Calculated properties

Compound & Space group & Case & Functional & Result \\
\hline
Ni$_{3}$Ti$_{2}$ & C2/m & - & AM05 & N(E) within ~0.2 eV of E$_{F}$ 0.963 states/eV per atom \\
Y$_{2}$KF$_{7}$ & Cmmm & on the lattice of KSc2F7 & r2SCAN meta-GGA & nearest-neighbor distance averaged over all atoms 2.171 Å; ⟨d$_{NN}$⟩ (Y site, 7-fold coordination) 2.137 Å \\
KHg2AlS4 & I222 & at 1 GPa & SevenNet-l3i5 (machine-learned potential) & cell volume per atom 26.3 Å^3/atom \\
NiFe$_{2}$Hf$_{3}$ & P4/mmm & +3% uniaxial strain along [100], other dimensions held & r2SCAN meta-GGA & wavenumber of the lowest-lying optical phonon at the Brillouin zone centre (negative if imaginary) 64.36 cm⁻¹ \\